DFT results

| Crystal | Space group | Theory | Result |
|---|---|---|---|
| ZrPdAl2 | P4/mmm, #123 | DFT (r2SCAN) | Zr 4d projected DOS at the Fermi level (states/eV per Zr atom) 0.63; Pd 4d projected DOS at the Fermi level (states/eV per Pd atom) 0.13; Al 3p projected DOS at the Fermi level (states/eV per Al atom) 0.18 |
| MoPt6Au | P4/mmm, #123 | DFT (r2SCAN) | Mo 4d projected DOS at the Fermi level (states/eV per Mo atom) 1.35; Pt 5d projected DOS at the Fermi level (states/eV per Pt atom) 0.77; Au 5d projected DOS at the Fermi level (states/eV per Au atom) 0.33 |
| Sc2PdAl | P4/mmm, #123 | DFT (r2SCAN) | Sc 3d projected DOS at the Fermi level (states/eV per Sc atom) 0.45; Pd 4d projected DOS at the Fermi level (states/eV per Pd atom) 0.21; Al 3p projected DOS at the Fermi level (states/eV per Al atom) 0.25 |
| Y4CoSb | P21/m | DFT (r2SCAN) | Y 4d projected DOS at the Fermi level (states/eV per Y atom) 0.46; Co 3d projected DOS at the Fermi level (states/eV per Co atom) 0.21; Sb 5s projected DOS at the Fermi level (states/eV per Sb atom) 0.010; Sb 5p projected DOS at the Fermi level (states/eV per Sb atom) 0.088 |
| SrCaAu2As2 | P-3m1, #164 | DFT (r2SCAN) | Sr 4d projected DOS at the Fermi level (states/eV per Sr atom) 0.014; Ca 3d projected DOS at the Fermi level (states/eV per Ca atom) 0.012; Au 5d projected DOS at the Fermi level (states/eV per Au atom) 0.014; As 4s projected DOS at the Fermi level (states/eV per As atom) 0.006; As 4p projected DOS at the Fermi level (states/eV per As atom) 0.043 |
| YCuAl11 | C2/m, #12 | DFT (r2SCAN) | Y 4d projected DOS at the Fermi level (states/eV per Y atom) 0.78; Cu 3d projected DOS at the Fermi level (states/eV per Cu atom) 0.13; Al 3p projected DOS at the Fermi level (states/eV per Al atom) 0.27 |
| Bi3SeS3 | P2_1/m, #11 | r2SCAN+rVV10 | Bi 6s projected DOS at the Fermi level (states/eV per Bi atom) 0.007; Bi 6p projected DOS at the Fermi level (states/eV per Bi atom) 0.43; Se 4p projected DOS at the Fermi level (states/eV per Se atom) 0.098; S 3p projected DOS at the Fermi level (states/eV per S atom) 0.075 |
| Sr2Pt2Ag | C2/c | DFT (r2SCAN) | Sr 4d projected DOS at the Fermi level (states/eV per Sr atom) 0.26; Pt 5d projected DOS at the Fermi level (states/eV per Pt atom) 0.16; Ag 4d projected DOS at the Fermi level (states/eV per Ag atom) 0.044 |